Calculated properties

At the DFT-PBEsol level, In6As3SbP2 (space group P31m, #157) (-3% uniaxial strain along [0001], other dimensions held) shows a nearest-neighbor distance averaged over all atoms of 2.572 Å, a distance from arsenic to the closest atom in its first coordination shell of 2.602 Å and a maximum distance from As to its first-shell neighbors of 2.616 Å. At the DFT-PBE level, Al2RhRu (space group P4/mmm, #123) (+2% uniaxial strain along [110], other dimensions held) shows a nearest-neighbor distance averaged over all atoms of 2.588 Å, a distance from rhodium to the closest atom in its first coordination shell of 2.622 Å and a maximum distance from Rh to its first-shell neighbors of 2.656 Å. According to DFT-PBEsol, caesium tetrafluoroaluminate (space group I-4m2, #119) (remark: doubtful) has a nearest-neighbor distance averaged over all atoms of 1.918 Å, an a-axis length of 7.560 Å, a unit-cell edge length c of 4.021 Å and an average distance from the Al site to its 4 nearest neighbors of 1.696 Å. At the DFT-PBE level, Bi10SnCu4 (space group R3m, #160) (on the lattice of Cu4SnSb10) shows a nearest-neighbor distance averaged over all atoms of 2.763 Å and an average first-shell bond length around the Bi site of 2.977 Å. At the DFT-PBEsol level, AlSc7N8 (space group C2/m, #12) (+2.4% uniaxial strain along [100], other dimensions held) shows a nearest-neighbor distance averaged over all atoms of 2.198 Å, a distance from scandium to the closest atom in its first coordination shell of 2.197 Å and a maximum distance from Sc to its first-shell neighbors of 2.320 Å. At the DFT-PBEsol level, lithium hexafluoroaurate (space group R-3, #148) (+1.6% biaxial strain in the (0001) plane, other dimensions held) shows a nearest-neighbor distance averaged over all atoms of 1.930 Å, a distance from fluorine to the closest atom in its first coordination shell of 1.912 Å and a maximum distance from F to its first-shell neighbors of 2.057 Å. At the DFT-PBEsol level, anti-PbCl2-type dirubidium telluride (on the lattice of Cs2Te) shows a nearest-neighbor distance averaged over all atoms of 3.718 Å and an average first-shell bond length around the Rb site of 4.281 Å. According to DFT-PBE, strontium magnesium niobate (space group P-3m1, #164) (on the lattice of Ba3MgNb2O9) has a nearest-neighbor distance averaged over all atoms of 2.170 Å and an average distance from the Sr site to its 12 nearest neighbors of 2.915 Å. At the DFT-PBEsol level, a 2D sheet of vanadium(IV) telluride shows a nearest-neighbor distance averaged over all atoms of 2.670 Å, a thickness d from the bottommost to the topmost atom of 3.471 Å, an a-axis length of 3.511 Å and an average distance from the V site to its 6 nearest neighbors of 2.671 Å. According to DFT (LDA), a 2D sheet of Cd2SSe has a nearest-neighbor distance averaged over all atoms of 2.642 Å, a thickness d from the bottommost to the topmost atom of 3.281 Å, an a-axis length of 3.747 Å, a b of 7.487 Å and an average distance from the Cd site to its 3 nearest neighbors of 2.643 Å. According to PBE+D3(BJ), ZrSrO2Br2 (space group P4mm, #99) (on the lattice of CdZrO2Br2) has a nearest-neighbor distance averaged over all atoms of 2.460 Å and an average distance from the Sr site to its 4 nearest neighbors of 2.460 Å. According to DFT-PBE, Al2CuCo2 (space group R-3m, #166) (-3.6% biaxial strain in the (0001) plane, other dimensions held) has a nearest-neighbor distance averaged over all atoms of 2.443 Å and a maximum distance from Co to its first-shell neighbors of 2.588 Å. According to DFT-PBEsol, a 2D sheet of AsSbSTe2 (-1.5% biaxial strain in its plane) has a nearest-neighbor distance averaged over all atoms of 2.769 Å, a thickness d from the bottommost to the topmost atom of 6.983 Å, a distance from sulfur to the closest atom in its first coordination shell of 2.659 Å and a maximum distance from S to its first-shell neighbors of 2.659 Å. At the DFT-PBE level, Ti6BSi2 (space group P-62m, #189) (+3% biaxial strain in the (0001) plane, other dimensions held) shows a nearest-neighbor distance averaged over all atoms of 2.546 Å, a distance from boron to the closest atom in its first coordination shell of 2.347 Å and a maximum distance from B to its first-shell neighbors of 2.347 Å. At the DFT-PBEsol level, TiN (space group P63/mmc) (+2% uniaxial strain along [11-20], other dimensions held) shows a nearest-neighbor distance averaged over all atoms of 2.123 Å, a distance from nitrogen to the closest atom in its first coordination shell of 2.111 Å and a maximum distance from N to its first-shell neighbors of 2.173 Å. According to rev-vdW-DF2, beta-SnSe (space group Cmcm) (+1.6% uniaxial strain along [001], other dimensions held) has a nearest-neighbor distance averaged over all atoms of 2.736 Å, a distance from tin to the closest atom in its first coordination shell of 2.736 Å and a maximum distance from Sn to its first-shell neighbors of 3.047 Å. According to DFT-PBE, a 2D sheet of ZnCdCl4 (+1.2% biaxial strain in its plane) has a nearest-neighbor distance averaged over all atoms of 2.538 Å, a thickness d from the bottommost to the topmost atom of 2.805 Å, a distance from chlorine to the closest atom in its first coordination shell of 2.492 Å and a maximum distance from Cl to its first-shell neighbors of 2.673 Å. At the DFT-PBEsol level, TiSnSrBaO6 (space group Pmmm, #47) (+1.5% uniaxial strain along [001], other dimensions held) shows a nearest-neighbor distance averaged over all atoms of 2.156 Å, a distance from strontium to the closest atom in its first coordination shell of 2.831 Å and a maximum distance from Sr to its first-shell neighbors of 2.888 Å. According to DFT-PBE, sodalite-type Al6Cd4O12S (-3% uniaxial strain along [111], other dimensions held) has a nearest-neighbor distance averaged over all atoms of 1.870 Å, a distance from oxygen to the closest atom in its first coordination shell of 1.757 Å and a maximum distance from O to its first-shell neighbors of 1.765 Å. According to DFT-r2SCAN, PbSi3 (space group C2/m, #12) (on the lattice of SnSi3) has a nearest-neighbor distance averaged over all atoms of 2.392 Å and an average distance from the Pb site to its 4 nearest neighbors of 2.671 Å. At the DFT-PBE level, a 2D sheet of gallium monotelluride shows a nearest-neighbor distance averaged over all atoms of 2.588 Å, a thickness d from the bottommost to the topmost atom of 5.013 Å, an a-axis length of 4.138 Å and an average distance from the Te site to its 3 nearest neighbors of 2.707 Å. According to DFT-PBE, α-elemental tin has a nearest-neighbor distance averaged over all atoms of 2.881 Å, an a-axis length of 6.653 Å and an average distance from the Sn site to its 4 nearest neighbors of 2.881 Å. Experimentally, Sn (Fd-3m) has a = 6.489 Å (alpha). At the r²SCAN+D3(BJ) level, TiF2Cl2 (space group Cmmm, #65) (+1% biaxial strain in the (010) plane, other dimensions held) shows a nearest-neighbor distance averaged over all atoms of 2.066 Å, a distance from titanium to the closest atom in its first coordination shell of 1.960 Å and a maximum distance from Ti to its first-shell neighbors of 1.962 Å. According to DFT-PBE, a sheet of Al6TeS2Se3 has a nearest-neighbor distance averaged over all atoms of 2.433 Å, a thickness d from the bottommost to the topmost atom of 5.155 Å, an a-axis length of 6.515 Å and an average distance from the Al site to its 4 nearest neighbors of 2.493 Å.